DFT results

compound, space group, system, theory, remark, result
rhombohedral NiAgAl₂, No. 160, -, PBEsol, without LO-TO splitting, top optical phonon 351 cm-1
tetragonal MgTaSb, No. 129, -, MS-B86bl, -, volume 21.2 Å³/atom
Mg3Zr4Al, P4/mmm, -, PBEsol+SOC, -, density of states within about 0.2 eV of the Fermi level 0.786 states/eV per atom
tetragonal SrCaW₂O₈, No. 82, -, PBEsol, doubtful, hole mass (harmonic mean over directions) 2.246 m_e
triclinic AgN₂Te, No. 2, -, rVV10, -, bulk modulus 8 GPa
orthorhombic Zn₂SeTe, No. 31, -, PBEsol, -, volume 25.0 Å³/atom
trigonal TiPtS₃Te, No. 156, with the lattice vectors of ZrPtS₃Te, rVV10, without LO-TO splitting, top optical phonon 280 cm-1
triclinic GaCl₃ (gallium(III) chloride), No. 2, -, r2SCAN+D3(BJ), doubtful, lattice constant a 6.799 Å; lattice constant b 6.878 Å; lattice constant c 6.880 Å; shortest distance from Ga to its first shell of neighbours 2.105 Å
trigonal SrAg₂S₂, No. 164, -, WC, -, hole mass (harmonic mean over directions) 0.316 m_e
triclinic In₂AlGaSe₄, No. 1, -, HSE06, -, volume 28.7 Å³/atom
tetragonal Sr₂Au, No. 139, -, LDA, -, volume 32.7 Å³/atom
rhombohedral RbIrSe₂, No. 160, -, PBEsol, without LO-TO splitting, top optical phonon 219 cm-1